DFT results

Within LDA, AlGa2PO7 [Cm] is found to have a formation energy referenced to the R3m phases of Al3PO7 and Ga3PO7 of 1.647 meV/atom.